formula; case; theory; remark; isotropic ⁶⁹Ga hyperfine coupling [MHz]; principal ⁶⁹Ga hyperfine value (smallest in size) [MHz]; principal ⁶⁹Ga hyperfine value (middle in size) [MHz]; principal ⁶⁹Ga hyperfine value (largest in size) [MHz]
amorphous In-Ga-Zn oxide (In:Ga:Zn = 1:4:1); "Ga atom (neighbours O at 1.83, 1.87, 1.88 and 1.90 Å; nearest metal In at 3.11 Å; 6.9 Å from the defect) at an O vacancy holding one H (charge 0; as H on metal; the missing O was bonded to 1 In and 2 Ga; nearest metals Ga at 1.7 Å, Ga at 2.1 Å, In at 3.0 Å, Ga at 3.2 Å and Ga at 3.3 Å)"; DFT-r2SCAN; "not checked against measurements; a learned potential made the glass; it may ionize in a larger cell; this method's Ga and In couplings were 30 to 70% too small in two measured radicals; the isotropic part lacks core polarization; this form is never the stable one in HSE06"; 121; 119; 119; 126
amorphous In-Ga oxide (In:Ga = 1:5); "Ga atom (neighbours O at 1.86, 1.87, 1.93, 1.95 and 2.17 Å; nearest metal Ga at 2.86 Å; 4.17 Å from the defect) at an O vacancy with one H 2.1 Å away (charge 0; as H on metal; the missing O was bonded to 3 Ga; the metals nearest to the vacant site are Ga at 1.7 Å, Ga at 2.2 Å, Ga at 2.4 Å, Ga at 3.2 Å and Ga at 3.4 Å)"; LAK on r²SCAN geometries; "not checked against measurements; a learned potential made the glass; the isotropic part lacks core polarization; this form is never the stable one in HSE06"; 36.6; 34.9; 35.5; 39.4